According to one-shot HSE06 on r²SCAN+rVV10 orbitals and geometries, an unsupported (101) thin film of polar orthorhombic HfO2 (space group Pmn21) with a thickness of 6 metal-atom layers (hkl with respect to a = 3.4 Å, b = 5.1 Å, c = 3.8 Å, both surfaces with 1 adsorbed H2O per 26 Å² supercell, surfaces named by the as-cut polarization direction) (remark: the same calculation in r2SCAN+rVV10 missed its lab check; the film left that phase as it relaxed, and what it became depends on the search; rough, as the bare film leaves this phase) has an energy change from the bare film (per H2O taken up, negative if favorable) of -1.370 eV.